Simulation summary

C9H10ClNO3 (Cc); r2SCAN+rVV10 shifted to the HSE06 gap; direct optical absorption onset E_onset at 1 μm⁻¹: 5.09 eV; theoretical offset of the absorption onset above the band gap: 0.09 eV; direct optical absorption onset E_onset at 10 μm⁻¹: 5.14 eV; absorption coefficient at 589 nm from direct transitions: 0.00 per μm; ideal PCE at 0.5 μm absorber thickness (direct transitions only): 0.0 %
RbInO (C2/m); r2SCAN+rVV10; theoretical energy gap: 0.85 eV